Relaxed structures from a DFT study of these cases:
- C on O's site with added H near the interface of amorphous SiO2 on amorphous InGaZnO4
- C on O's site near the interface of amorphous SiO2 on amorphous InGaZnO4

They can include metastable forms and reference structures, such as a clean host or a free molecule. Learned potentials proposed many of the starting structures, and made any amorphous part.

A periodic cell (CGa20HIn20O149Si35Zn20, charge +7), relaxed in r2SCAN:
246
Lattice="11 0 0 0 11 0 0 0 26.3236" pbc="T T T"
O 6.927 4.421 0.026
O 4.691 10.119 0.032
O 7.635 9.842 0.242
O 1.538 7.342 0.315
Si 9.279 10.116 0.271
O 6.725 1.781 0.389
Zn 0.422 5.685 0.434
O 4.666 3.642 0.478
O 1.98 10.197 0.546
Ga 6.238 0.047 0.649
O 2.136 2.355 0.569
Zn 8.819 2.053 0.651
In 5.372 5.705 0.751
O 9.494 5.956 0.974
O 9.998 8.836 1.006
O 6.282 7.597 1.23
O 9.572 0.372 1.285
Ga 0.874 8.705 1.432
In 8.358 7.53 1.562
Zn 3.085 3.741 1.709
In 2.038 0.85 1.944
O 1.114 4.582 2.051
O 9.16 2.997 2.323
Zn 4.908 9.015 2.266
O 6.007 10.675 2.427
O 3.135 8.174 2.506
O 4.375 5.265 2.575
O 0.873 10.195 2.818
Ga 10.768 3.569 2.882
O 0.451 7.638 3.039
O 3.472 10.741 2.991
O 3.177 2.463 3.218
O 5.921 2.623 3.315
O 8.245 8.532 3.426
Zn 7.775 2.461 3.484
Zn 1.105 5.911 3.481
In 10.246 0.265 3.588
O 0.576 1.959 3.6
Ga 5.561 4.369 3.695
Zn 3.991 6.856 3.65
Ga 2.399 9.407 3.655
O 7.03 5.484 3.844
Zn 7.268 10.161 3.78
In 4.764 1 3.943
O 8.391 0.775 4.281
O 10.496 4.633 4.405
O 5.28 8.147 4.363
In 10.045 8.114 4.506
Ga 2.119 2.341 4.716
Zn 6.968 7.341 4.705
O 2.554 6.13 4.789
In 8.512 4.926 5.242
O 10.464 10.008 5.295
O 6.046 10.838 5.25
O 4.772 4.404 5.389
O 2.549 9.054 5.446
O 2.999 0.95 5.499
O 7.436 3.147 5.619
O 8.653 6.971 5.66
O 1.947 3.662 6.01
Ga 1.971 7.43 6.046
Zn 5.13 9.202 6.047
O 0.196 7.213 6.067
Zn 0.111 4.136 6.248
In 7.51 1.06 6.257
Ga 3.242 4.997 6.26
Ga 5.822 3.664 6.703
In 2.237 10.615 6.894
O 10.852 2.175 6.969
O 6.362 8.07 7.135
O 5.756 1.887 7.226
O 9.549 4.854 7.189
Zn 10.249 9.707 7.194
O 2.917 6.537 7.325
Ga 9.979 6.695 7.386
H 9.157 2.645 7.516
O 4.248 10.073 7.622
O 8.389 10.661 7.592
O 6.614 5.035 7.689
O 3.979 4.09 7.874
Ga 4.53 0.839 7.988
O 8.44 2.413 8.125
Ga 7.63 8.963 8.083
O 0.973 9.569 8.085
C 0.142 2.228 8.196
O 9.304 8.207 8.176
O 2.735 1.262 8.294
Ga 2.632 3.061 8.538
Zn 5.768 6.76 8.451
O 0.73 3.396 8.65
Ga 7.784 4.065 8.743
O 0.352 6.183 8.682
O 10.932 1.342 9.035
Zn 9.045 0.678 9.204
In 2.265 6.876 9.345
O 4.276 7.617 9.492
Ga 10.68 4.854 9.715
O 4.921 0.608 9.847
O 6.453 3.267 9.805
Zn 4.846 4.324 9.819
O 6.917 9.169 9.784
O 8.849 4.94 9.962
In 4.779 9.493 10.018
Zn 0.891 9.587 10.043
O 3.227 3.001 10.316
O 6.21 6.108 10.443
Ga 6.344 1.561 10.454
O 3.442 5.55 10.557
O 10.223 10.459 10.635
O 7.899 0.702 10.76
O 1.308 7.908 10.938
O 2.784 10.046 10.887
In 2.92 1.08 11.011
In 8.411 9.494 11.244
O 0.561 4.974 11.289
Ga 7.835 5.881 11.317
Ga 4.703 6.718 11.394
O 9.781 2.646 11.559
Zn 2.425 4.244 11.583
O 8.896 7.325 11.726
Ga 10.503 0.955 11.828
O 1.205 1.619 12.046
O 4.807 8.506 12.085
O 5.954 2.129 12.168
In 7.976 2.811 12.447
In 0.191 6.889 12.385
O 7.361 4.752 12.701
Zn 10.988 3.819 12.825
In 2.739 9.019 12.901
O 3.634 1.087 13.003
O 4.437 5.746 13.057
O 7.628 9.439 13.148
O 9.855 0.004 13.299
O 2.151 7.014 13.442
Si 5.152 1.454 13.476
O 2.215 4.329 13.465
O 10.483 8.439 13.628
O 10.233 5.501 13.651
Zn 8.572 7.804 13.73
Ga 5.776 9.104 13.707
O 5.92 0.065 13.768
O 1.346 10.329 13.831
Si 2.991 5.693 13.941
Si 10.789 9.938 14.144
In 1.821 1.546 14.151
In 5.766 4.51 14.191
Zn 7.855 0.099 14.292
O 8.274 2.018 14.335
O 10.903 2.551 14.255
O 6.561 7.54 14.428
O 5.184 2.622 14.54
O 4.067 9.186 14.597
Si 9.58 2.553 15.206
Si 9.851 5.504 15.245
O 8.722 6.707 15.442
O 3.542 5.614 15.456
O 9.216 4.07 15.61
O 10.307 10.076 15.682
O 6.559 5.24 15.829
Si 7.067 6.734 15.774
O 2.211 2.006 16.024
O 0.148 5.798 16.119
Si 4.057 9.663 16.202
O 5.431 10.509 16.317
O 9.834 1.564 16.431
O 7.928 10.816 16.443
O 2.766 10.534 16.571
Si 9.546 0.009 16.778
O 4.421 3.695 16.989
Si 3.644 5.095 17.039
O 6.689 7.533 17.1
O 4.197 8.412 17.18
Si 6.52 0.169 17.301
Si 2.499 1.015 17.259
O 6.308 1.764 17.367
O 2.139 4.982 17.602
Si 0.631 5.567 17.657
Si 5 2.548 17.966
O 4.564 6.057 17.96
Si 5.289 7.492 17.954
O 3.821 1.438 18.106
O 1.251 0.95 18.267
O 0.622 7.032 18.335
O 9.951 10.711 18.283
O 10.618 4.553 18.415
O 6.529 10.503 18.758
Si 10.918 0.735 19.146
O 10.035 2.087 19.315
O 5.457 3.2 19.374
O 5.762 8.048 19.393
Si 10.38 3.611 19.721
O 2.661 8.062 19.711
Si 1.178 7.404 19.801
Si 5.918 9.579 19.946
O 3.228 4.217 20.262
O 4.404 9.961 20.379
O 0.76 3.478 20.542
O 0.297 0.089 20.562
Si 4.78 3.974 20.609
O 1.279 6.034 20.65
O 0.208 8.452 20.558
O 9.229 4.264 20.701
O 5.425 5.443 20.909
Si 3.387 8.835 20.944
Si 1.838 4.567 20.985
O 6.818 9.706 21.272
Si 0.664 9.765 21.402
O 2.238 9.616 21.771
O 4.133 7.696 21.863
O 4.916 3.095 21.969
Si 5.104 6.436 22.14
Si 8.853 4.071 22.252
O 7.495 3.246 22.462
O 6.141 0.921 22.63
O 2.028 4.494 22.581
O 6.531 7.029 22.651
Si 6.819 10.462 22.712
O 10.912 9.84 22.82
Si 6.114 2.499 22.863
O 10.108 3.367 22.99
O 8.387 10.736 23.052
O 8.647 5.485 23.179
O 4.438 5.515 23.346
O 8.945 8.181 23.32
Si 7.92 6.954 23.431
Si 9.51 9.71 23.544
Si 2.994 4.883 23.776
O 6.108 9.621 23.891
O 5.832 2.811 24.452
Si 10.563 3.232 24.524
O 2.293 6.114 24.605
O 0.752 2.157 24.686
O 3.029 3.524 24.697
O 2.876 8.893 24.858
O 3.02 0.749 25.013
O 7.539 6.881 25.053
O 9.828 10.13 25.102
Si 2.269 2.2 25.249
O 10.868 4.715 25.18
O 9.173 2.898 25.353
In 6.003 8.391 25.444
Si 2.734 7.382 25.477
In 8.734 5.079 25.555
Si 3.13 10.272 25.693
Si 5.983 3.096 26.011
O 4.29 7.097 25.953

A periodic cell (CGa20HIn20O149Si35Zn20, charge +7), relaxed in r2SCAN:
246
Lattice="11 0 0 0 11 0 0 0 26.3236" pbc="T T T"
O 6.989 4.44 0.081
O 7.593 9.87 0.23
Si 9.229 10.132 0.229
O 1.594 7.398 0.332
O 6.739 1.808 0.421
Zn 0.519 5.698 0.429
O 4.703 3.695 0.454
O 2.046 10.225 0.507
O 2.258 2.321 0.584
Ga 6.226 0.085 0.695
Zn 8.824 2.075 0.685
In 5.44 5.732 0.799
O 9.989 8.814 0.871
O 9.588 5.96 1.075
Ga 0.823 8.842 1.232
O 9.537 0.358 1.267
O 6.43 7.58 1.31
Zn 3.182 3.72 1.735
In 8.474 7.528 1.737
In 2.109 0.836 1.978
O 1.195 4.571 2.031
O 9.248 2.907 2.402
O 3.445 8.07 2.41
Zn 5.199 8.862 2.397
O 6.031 10.657 2.483
O 4.478 5.216 2.612
O 0.832 10.199 2.677
Ga 10.855 3.56 2.887
O 0.738 7.769 3.112
O 3.34 10.721 3.216
O 3.285 2.426 3.256
O 6.001 2.592 3.306
Zn 1.172 5.917 3.438
O 8.623 8.854 3.387
Ga 2.366 9.141 3.416
In 10.274 0.29 3.533
O 0.68 1.942 3.597
Zn 7.849 2.424 3.593
Zn 4.115 6.795 3.717
Ga 5.646 4.327 3.751
In 4.841 0.944 3.929
Zn 7.336 10.19 3.899
O 7.034 5.552 3.97
O 8.505 0.762 4.421
O 10.578 4.681 4.363
O 5.423 8.13 4.402
In 10.257 8.275 4.578
Ga 2.21 2.327 4.736
O 2.628 6.011 4.756
Zn 6.974 7.32 5.11
In 8.608 4.97 5.208
O 2.687 8.852 5.235
O 6.109 10.863 5.308
O 4.775 4.343 5.419
O 10.902 10.182 5.415
O 7.463 3.199 5.57
O 8.818 7.068 5.598
O 3.106 1.04 5.749
O 1.907 3.639 5.969
Ga 2.102 7.297 5.991
Zn 5.086 9.233 6.031
O 0.33 7.43 6.183
Zn 0.079 4.054 6.253
Ga 3.25 4.869 6.327
In 7.585 1.171 6.408
In 1.948 10.403 6.37
Ga 5.897 3.627 6.669
O 10.782 2.13 6.933
O 9.589 4.938 7.11
O 6.394 8.004 7.089
O 5.623 1.878 7.168
O 2.988 6.458 7.328
Ga 10.055 6.742 7.372
Zn 10.234 9.897 7.357
O 4.002 10.021 7.452
Ga 4.225 0.82 7.612
O 8.389 10.613 7.602
O 6.567 4.973 7.744
O 3.808 3.973 7.962
O 8.27 2.296 8.124
Ga 7.648 8.932 8.068
C 10.961 2.236 8.16
O 9.354 8.237 8.175
O 0.985 10.111 8.171
O 2.491 1.244 8.425
H 1.768 0.523 8.458
Zn 5.781 6.73 8.497
O 0.575 3.437 8.601
Ga 2.435 3.078 8.715
Ga 7.752 3.908 8.749
O 0.381 6.173 8.665
O 10.751 1.413 9.055
Zn 8.866 0.808 9.256
In 2.279 6.833 9.35
O 4.258 7.618 9.465
O 4.754 0.593 9.617
Ga 10.63 4.866 9.681
O 6.857 9.143 9.726
Zn 4.785 4.298 9.819
O 6.395 3.275 9.912
O 8.807 4.908 9.904
In 4.697 9.516 9.947
Zn 0.834 9.592 10.088
Ga 6.153 1.505 10.314
O 3.139 2.987 10.418
O 6.189 6.127 10.455
O 3.432 5.546 10.596
O 10.139 10.448 10.649
O 7.711 0.684 10.809
O 1.226 7.878 10.854
O 2.74 10.025 10.928
In 2.924 1.054 11.101
In 8.339 9.449 11.208
O 0.506 4.95 11.273
Ga 7.816 5.813 11.295
Ga 4.701 6.726 11.428
O 9.68 2.576 11.528
Zn 2.378 4.274 11.659
O 8.855 7.281 11.703
Ga 10.456 0.921 11.845
O 1.156 1.582 12.049
O 5.721 2.012 12.074
O 4.791 8.525 12.072
In 7.798 2.637 12.291
In 0.193 6.881 12.378
O 7.349 4.631 12.639
Zn 10.786 3.805 12.736
In 2.75 9.069 12.959
O 3.544 0.952 13.112
O 4.458 5.762 13.09
O 7.618 9.418 13.129
O 9.829 -0.001 13.345
O 2.167 7.04 13.398
Si 5.077 1.387 13.479
O 2.227 4.364 13.523
O 10.207 5.506 13.64
O 10.458 8.42 13.613
Zn 8.554 7.769 13.698
Ga 5.771 9.084 13.693
O 5.905 0.034 13.774
O 1.305 10.316 13.872
Si 3.004 5.729 13.962
In 1.722 1.555 14.173
O 10.835 2.579 14.2
In 5.804 4.461 14.153
Si 10.752 9.908 14.166
Zn 7.84 0.083 14.281
O 8.201 2.022 14.257
O 6.553 7.519 14.4
O 5.162 2.592 14.498
O 4.074 9.16 14.626
Si 9.502 2.55 15.138
Si 9.825 5.486 15.236
O 8.699 6.692 15.436
O 3.508 5.709 15.49
O 9.161 4.061 15.584
O 10.264 10.023 15.704
O 6.519 5.232 15.81
Si 7.044 6.72 15.755
O 2.153 2.02 16.034
O 0.118 5.77 16.121
Si 4.043 9.673 16.219
O 9.798 1.548 16.349
O 5.396 10.545 16.323
O 7.894 10.825 16.431
O 2.745 10.544 16.565
Si 9.513 0.009 16.762
O 4.398 3.719 16.964
Si 3.63 5.127 17.041
O 6.667 7.531 17.074
O 4.188 8.437 17.214
Si 6.497 0.199 17.294
Si 2.473 1.024 17.256
O 6.289 1.794 17.359
O 2.131 4.993 17.618
Si 0.619 5.567 17.657
Si 4.973 2.575 17.949
O 4.557 6.067 17.979
Si 5.285 7.499 17.956
O 3.798 1.462 18.09
O 1.236 0.941 18.275
O 0.605 7.038 18.326
O 9.914 10.746 18.275
O 10.621 4.557 18.436
O 6.518 10.531 18.749
Si 10.898 0.743 19.146
O 10.036 2.106 19.326
O 5.423 3.223 19.363
O 5.783 8.059 19.385
Si 10.396 3.621 19.744
O 2.651 8.048 19.707
Si 1.16 7.408 19.793
Si 5.909 9.596 19.925
O 3.228 4.257 20.32
O 4.387 9.964 20.342
O 0.199 8.465 20.547
O 0.272 0.094 20.562
O 0.771 3.484 20.578
Si 4.787 3.998 20.617
O 9.255 4.28 20.729
O 1.243 6.045 20.653
O 5.451 5.46 20.905
Si 3.385 8.836 20.926
Si 1.827 4.596 21.022
O 6.796 9.73 21.255
Si 0.665 9.773 21.393
O 4.15 7.712 21.849
O 2.24 9.622 21.755
O 4.947 3.119 21.978
Si 5.125 6.456 22.131
Si 8.881 4.082 22.278
O 7.53 3.243 22.466
O 2.006 4.574 22.627
O 6.14 0.937 22.657
O 6.551 7.035 22.656
Si 6.828 10.479 22.693
O 10.933 9.842 22.825
Si 6.142 2.519 22.872
O 10.13 3.377 23.03
O 8.407 10.757 22.972
O 8.672 5.497 23.192
O 4.453 5.536 23.337
O 8.953 8.2 23.317
Si 7.941 6.96 23.431
Si 9.509 9.735 23.508
Si 3.031 4.889 23.797
O 6.158 9.615 23.876
O 5.893 2.851 24.465
Si 10.587 3.273 24.563
O 3.078 3.502 24.671
O 2.386 6.08 24.731
O 0.772 2.201 24.76
O 3.036 0.75 24.946
O 2.949 8.889 24.852
O 7.578 6.893 25.061
O 9.78 10.199 25.065
O 10.892 4.776 25.187
Si 2.315 2.199 25.253
O 9.21 2.961 25.418
Si 2.834 7.4 25.523
In 6.098 8.439 25.473
In 8.783 5.145 25.617
Si 3.199 10.293 25.648
Si 6.031 3.133 26.023
O 4.4 7.145 25.99
O 4.738 10.185 26.317

A periodic cell (CGa20HIn20O149Si35Zn20, charge +7), relaxed in r2SCAN:
246
Lattice="11 0 0 0 11 0 0 0 26.3236" pbc="T T T"
O 6.919 4.428 0.044
O 4.683 10.133 0.006
O 7.623 9.857 0.247
O 1.541 7.346 0.313
Si 9.266 10.139 0.268
O 6.678 1.794 0.395
Zn 0.415 5.704 0.405
O 2.116 2.353 0.499
O 4.639 3.691 0.451
O 1.982 10.171 0.496
Zn 8.759 2.068 0.646
Ga 6.214 0.051 0.66
In 5.38 5.728 0.785
O 9.49 5.978 0.966
O 10.002 8.857 0.983
O 9.545 0.394 1.291
O 6.279 7.62 1.252
Ga 0.869 8.69 1.438
Zn 3.038 3.768 1.628
In 8.363 7.564 1.553
In 2.055 0.817 1.834
O 1.087 4.599 2.034
O 9.077 3.07 2.284
Zn 4.939 8.99 2.331
O 6.001 10.686 2.444
O 3.112 8.196 2.513
O 4.321 5.289 2.58
Ga 10.706 3.596 2.807
O 0.87 10.199 2.775
O 0.408 7.628 3.039
O 3.456 10.779 3.003
O 3.183 2.459 3.092
O 5.885 2.658 3.331
O 8.251 8.63 3.383
In 10.213 0.237 3.542
O 0.509 1.957 3.463
Zn 7.752 2.51 3.518
Zn 1.055 5.904 3.506
Ga 5.514 4.403 3.696
Zn 3.913 6.864 3.674
Ga 2.388 9.443 3.653
O 6.985 5.525 3.781
Zn 7.29 10.25 3.827
In 4.791 1.002 3.953
O 8.421 0.853 4.324
O 10.505 4.583 4.406
O 5.226 8.181 4.359
Ga 2.052 2.25 4.474
In 10.018 8.15 4.518
Zn 6.931 7.396 4.609
O 2.495 6.114 4.84
In 8.503 5.017 5.186
O 10.483 10.033 5.286
O 6.091 10.899 5.291
O 4.748 4.477 5.425
O 2.496 9.091 5.437
O 2.912 1.011 5.468
O 7.435 3.241 5.549
O 8.575 7.039 5.582
O 1.945 3.606 5.886
O 0.151 7.212 6.078
Ga 1.917 7.483 6.061
Zn 5.172 9.254 6.066
Zn 10.931 3.954 6.247
Ga 3.256 5.086 6.338
In 7.631 1.176 6.366
H 2.209 2.91 6.521
Ga 5.895 3.699 6.627
O 0.002 2.067 6.919
In 2.207 10.655 6.891
O 5.702 1.951 7.149
O 9.492 4.888 7.146
O 6.338 8.077 7.165
Zn 10.237 9.726 7.211
O 2.916 6.647 7.333
Ga 10.042 6.658 7.468
O 4.219 10.138 7.587
O 8.417 10.602 7.599
O 6.564 4.973 7.782
O 3.75 4.144 7.941
Ga 4.519 0.902 7.972
O 8.434 2.288 8.058
Ga 7.651 8.94 8.081
O 0.98 9.549 8.069
O 2.727 1.364 8.229
C 0.14 2.131 8.169
O 9.317 8.161 8.196
Zn 5.812 6.763 8.488
O 0.668 3.337 8.66
Ga 7.861 3.901 8.662
O 0.394 6.078 8.701
Ga 2.579 3.079 8.825
O 10.926 1.239 8.99
Zn 8.954 0.779 9.201
In 2.287 6.839 9.37
O 4.293 7.603 9.523
O 4.905 0.601 9.825
O 6.485 3.248 9.844
Zn 4.948 4.377 9.786
Ga 10.689 4.761 9.756
O 6.926 9.166 9.783
O 8.86 4.863 9.922
In 4.791 9.486 10.01
Zn 0.878 9.559 10.032
Ga 6.318 1.548 10.467
O 3.294 2.947 10.489
O 6.228 6.106 10.462
O 3.489 5.517 10.571
O 10.233 10.427 10.666
O 7.886 0.708 10.834
O 1.286 7.873 10.907
O 2.796 10.004 10.911
In 2.97 1.018 11.136
In 8.429 9.46 11.23
O 0.614 4.93 11.304
Ga 7.871 5.81 11.28
Ga 4.728 6.716 11.425
O 9.835 2.611 11.542
Zn 2.507 4.267 11.683
O 8.915 7.268 11.71
Ga 10.529 0.91 11.839
O 1.229 1.563 12.098
O 4.829 8.505 12.105
O 5.913 2.089 12.194
In 7.993 2.722 12.378
In 0.209 6.866 12.382
O 7.402 4.676 12.665
Zn 0.008 3.792 12.829
In 2.773 9.018 12.947
O 3.648 0.992 13.119
O 4.467 5.735 13.091
O 7.656 9.407 13.134
O 9.88 10.989 13.338
O 2.183 7.016 13.433
Si 5.173 1.415 13.534
O 2.242 4.343 13.541
O 10.252 5.477 13.647
O 10.489 8.408 13.63
Zn 8.578 7.757 13.706
Ga 5.807 9.091 13.721
O 5.971 0.039 13.809
O 1.355 10.288 13.882
Si 3.024 5.71 13.988
In 1.805 1.494 14.215
In 5.834 4.459 14.156
Si 10.793 9.897 14.172
Zn 7.908 0.073 14.284
O 8.286 2.011 14.309
O 10.918 2.542 14.263
O 6.578 7.526 14.434
O 5.199 2.601 14.579
O 4.097 9.176 14.627
Si 9.583 2.539 15.195
Si 9.866 5.483 15.241
O 8.73 6.678 15.436
O 3.543 5.682 15.508
O 9.228 4.053 15.615
O 10.298 10.03 15.707
O 6.553 5.221 15.817
Si 7.077 6.71 15.774
O 2.197 1.998 16.073
O 0.164 5.79 16.111
Si 4.074 9.662 16.229
O 5.427 10.533 16.344
O 9.848 1.539 16.412
O 7.93 10.817 16.454
O 2.775 10.525 16.6
Si 9.548 10.994 16.787
O 4.405 3.703 17.003
Si 3.65 5.115 17.068
O 6.712 7.503 17.108
O 4.229 8.41 17.203
Si 6.529 0.188 17.314
Si 2.508 1.003 17.299
O 6.317 1.783 17.38
O 2.144 5.009 17.635
Si 0.633 5.585 17.655
Si 5.002 2.56 17.975
O 4.584 6.055 18
Si 5.318 7.485 17.971
O 3.835 1.438 18.129
O 1.268 0.929 18.317
O 0.606 7.059 18.317
O 9.952 10.719 18.297
O 10.614 4.574 18.411
O 6.546 10.52 18.77
Si 10.911 0.745 19.164
O 10.036 2.106 19.305
O 5.457 3.217 19.382
O 5.795 8.056 19.404
Si 10.375 3.631 19.714
O 2.65 8.083 19.695
Si 1.165 7.43 19.783
Si 5.927 9.591 19.948
O 3.226 4.247 20.267
O 4.405 9.968 20.36
O 0.754 3.499 20.538
O 0.2 8.477 20.548
O 0.258 0.113 20.596
Si 4.776 3.994 20.611
O 1.262 6.057 20.625
O 9.22 4.286 20.689
O 5.433 5.457 20.915
Si 3.38 8.852 20.928
Si 1.827 4.596 20.973
O 6.811 9.719 21.282
Si 0.656 9.78 21.408
O 4.123 7.711 21.848
O 2.236 9.64 21.756
O 4.897 3.111 21.973
Si 5.099 6.457 22.136
Si 8.836 4.096 22.238
O 7.476 3.276 22.444
O 6.14 0.943 22.632
O 2.005 4.544 22.572
O 6.517 7.056 22.665
Si 6.824 10.485 22.714
O 10.92 9.828 22.837
Si 6.104 2.521 22.858
O 10.083 3.383 22.976
O 8.397 10.76 23.03
O 8.634 5.507 23.174
O 4.427 5.535 23.339
O 8.931 8.204 23.343
Si 7.909 6.972 23.44
Si 9.506 9.731 23.545
Si 2.994 4.88 23.762
O 6.125 9.65 23.904
O 5.834 2.837 24.448
Si 10.539 3.231 24.506
O 0.731 2.154 24.63
O 3.037 3.488 24.631
O 2.303 6.074 24.652
O 2.89 8.866 24.824
O 2.997 0.726 24.957
O 7.527 6.889 25.064
O 9.81 10.179 25.099
Si 2.252 2.183 25.181
O 10.848 4.709 25.175
O 9.154 2.894 25.343
In 5.996 8.406 25.446
Si 2.745 7.37 25.483
In 8.72 5.082 25.558
Si 3.133 10.255 25.644
Si 5.96 3.12 26.008
O 4.299 7.105 25.966

A periodic cell (CGa20HIn20O149Si35Zn20, charge +7), relaxed in r2SCAN:
246
Lattice="11 0 0 0 11 0 0 0 26.3236" pbc="T T T"
O 6.951 4.44 0.064
O 4.708 10.162 0.052
O 7.62 9.87 0.228
O 1.56 7.386 0.344
Si 9.265 10.12 0.284
O 6.732 1.807 0.419
Zn 0.466 5.722 0.384
O 4.68 3.68 0.469
Zn 8.848 2.049 0.625
O 2.153 2.351 0.566
O 1.998 10.204 0.556
Ga 6.245 0.075 0.69
In 5.405 5.736 0.779
O 9.537 5.97 0.997
O 9.977 8.849 1.05
O 9.565 0.382 1.278
O 6.336 7.619 1.273
Ga 0.853 8.746 1.438
Zn 3.121 3.747 1.691
In 8.393 7.506 1.677
In 2.111 0.848 1.944
O 1.198 4.609 1.983
O 9.203 3.038 2.288
Zn 5.017 8.993 2.341
O 3.233 8.152 2.533
O 6.095 10.684 2.479
O 4.403 5.277 2.591
Ga 10.854 3.57 2.77
O 0.921 10.216 2.841
O 3.541 10.734 2.992
O 0.492 7.678 3.059
O 3.259 2.452 3.197
O 5.972 2.636 3.313
Zn 7.819 2.403 3.409
Zn 1.206 5.952 3.405
O 8.3 8.543 3.532
O 0.651 1.984 3.556
Ga 2.463 9.393 3.639
In 10.353 0.288 3.704
Ga 5.601 4.38 3.684
Zn 4.068 6.859 3.714
O 7.033 5.579 3.756
Zn 7.362 10.209 3.865
In 4.843 0.985 3.966
O 8.495 0.829 4.339
O 10.582 4.68 4.26
O 5.34 8.186 4.413
In 10.116 8.14 4.576
Ga 2.203 2.304 4.689
O 2.595 6.123 4.793
Zn 7.004 7.378 4.866
In 8.599 4.936 4.958
O 6.164 10.92 5.314
O 4.84 4.486 5.404
O 2.56 9.039 5.435
O 10.552 10.015 5.392
O 3.058 0.91 5.49
O 7.481 3.244 5.55
O 8.718 6.898 5.705
O 2.029 3.632 5.958
Zn 0.216 4.104 6.038
Ga 1.99 7.422 6.043
O 0.227 7.096 6.056
Zn 5.219 9.278 6.071
Ga 3.277 4.989 6.286
In 7.673 1.221 6.358
O 10.871 2.145 6.645
Ga 5.948 3.718 6.638
O 9.61 4.74 6.944
In 2.275 10.567 6.902
O 6.422 8.058 7.126
O 5.799 1.967 7.237
O 2.904 6.531 7.336
Zn 10.293 9.826 7.33
H 9.256 3.905 7.376
Ga 9.977 6.696 7.381
O 4.317 10.111 7.626
O 8.413 10.705 7.647
O 6.557 4.998 7.821
C 0.041 2.084 7.883
O 3.831 4.061 7.903
Ga 4.552 0.904 7.959
O 8.51 2.555 8.117
Ga 7.655 9.009 8.087
O 1.069 9.42 8.089
O 2.733 1.226 8.247
O 9.324 8.221 8.169
Ga 2.467 3.006 8.498
O 0.544 3.225 8.524
Zn 5.802 6.783 8.502
O 10.878 1.069 8.592
O 0.262 6.023 8.647
Ga 7.593 3.911 8.925
Zn 8.96 0.93 9.225
In 2.197 6.847 9.314
O 4.244 7.605 9.487
Zn 4.678 4.294 9.74
Ga 10.605 4.704 9.728
O 6.898 9.195 9.772
O 4.852 0.605 9.857
O 8.777 4.908 9.947
O 6.258 3.229 9.955
In 4.737 9.486 9.988
Zn 0.871 9.581 10.044
O 3.057 2.974 10.285
O 6.21 6.161 10.468
Ga 6.25 1.505 10.559
O 3.396 5.553 10.564
O 10.225 10.493 10.634
O 7.862 0.735 10.803
O 1.218 7.856 10.865
O 2.738 10.021 10.915
In 2.892 1.059 11.036
In 8.411 9.514 11.214
O 0.515 4.928 11.271
Ga 7.821 5.887 11.326
Ga 4.675 6.715 11.387
O 9.783 2.622 11.507
Zn 2.387 4.242 11.586
O 8.898 7.325 11.721
Ga 10.497 0.935 11.86
O 1.19 1.601 12.084
O 4.779 8.511 12.088
O 5.941 2.093 12.268
In 7.985 2.786 12.435
In 0.153 6.881 12.358
O 7.358 4.723 12.693
Zn 0 3.818 12.848
In 2.741 9.03 12.94
O 3.616 1.032 13.033
O 4.42 5.737 13.059
O 7.608 9.452 13.111
O 9.838 10.994 13.329
O 2.135 7.019 13.411
O 2.183 4.341 13.467
Si 5.118 1.422 13.552
O 10.468 8.426 13.638
O 10.227 5.495 13.65
Zn 8.553 7.818 13.717
Ga 5.763 9.096 13.7
O 5.9 0.043 13.848
Si 2.973 5.701 13.938
O 1.325 10.316 13.864
In 1.799 1.519 14.181
O 10.875 2.535 14.249
In 5.75 4.469 14.167
Si 10.769 9.919 14.169
Zn 7.846 0.089 14.301
O 8.252 2.019 14.337
O 6.564 7.545 14.41
O 5.099 2.612 14.594
O 4.062 9.172 14.624
Si 9.559 2.55 15.211
Si 9.839 5.505 15.244
O 8.704 6.699 15.434
O 3.507 5.629 15.46
O 9.209 4.069 15.614
O 10.281 10.056 15.706
O 6.528 5.235 15.798
Si 7.048 6.725 15.757
O 2.172 2.01 16.046
O 0.133 5.804 16.122
Si 4.042 9.662 16.226
O 9.823 1.557 16.43
O 5.405 10.516 16.361
O 7.908 10.823 16.454
O 2.747 10.538 16.574
Si 9.525 0.007 16.793
O 4.395 3.702 17.002
Si 3.627 5.107 17.042
O 6.668 7.525 17.082
O 4.177 8.413 17.204
Si 6.506 0.181 17.322
Si 2.48 1.014 17.275
O 6.291 1.776 17.38
O 2.126 5 17.616
Si 0.617 5.582 17.661
Si 4.978 2.556 17.977
O 4.557 6.059 17.965
Si 5.282 7.493 17.959
O 3.803 1.441 18.114
O 1.238 0.938 18.288
O 0.605 7.05 18.334
O 9.927 10.723 18.301
O 10.61 4.566 18.422
O 6.537 10.52 18.779
Si 10.899 0.743 19.163
O 10.03 2.104 19.321
O 5.43 3.201 19.389
O 5.774 8.056 19.391
Si 10.373 3.627 19.73
O 2.649 8.076 19.709
Si 1.165 7.421 19.799
Si 5.921 9.585 19.956
O 3.211 4.223 20.302
O 4.403 9.963 20.38
O 0.271 0.105 20.584
O 0.744 3.498 20.567
Si 4.766 3.977 20.63
O 1.262 6.052 20.646
O 0.197 8.47 20.556
O 9.216 4.281 20.7
O 5.414 5.446 20.916
Si 3.379 8.845 20.944
Si 1.819 4.591 21.01
O 6.817 9.716 21.284
Si 0.654 9.776 21.41
O 2.231 9.631 21.769
O 4.122 7.702 21.858
O 4.914 3.1 21.992
Si 5.098 6.447 22.141
Si 8.847 4.078 22.251
O 7.498 3.238 22.453
O 2 4.556 22.612
O 6.529 7.034 22.639
O 6.138 0.924 22.659
Si 6.814 10.461 22.73
O 10.907 9.838 22.831
Si 6.119 2.505 22.877
O 10.11 3.377 22.98
O 8.38 10.728 23.087
O 8.636 5.484 23.181
O 8.942 8.173 23.32
O 4.432 5.533 23.354
Si 7.91 6.951 23.429
Si 9.507 9.697 23.558
Si 2.998 4.896 23.798
O 6.089 9.604 23.887
O 5.864 2.835 24.468
Si 10.565 3.257 24.513
O 0.75 2.18 24.692
O 3.041 3.514 24.683
O 2.328 6.102 24.692
O 2.906 8.901 24.872
O 3.016 0.748 25.004
O 7.531 6.879 25.052
O 9.836 10.088 25.121
Si 2.272 2.201 25.245
O 10.867 4.746 25.16
O 9.176 2.932 25.347
Si 2.774 7.403 25.52
In 6.053 8.429 25.485
In 8.745 5.11 25.575
Si 3.153 10.283 25.702
Si 6.004 3.123 26.027
O 4.331 7.135 25.992
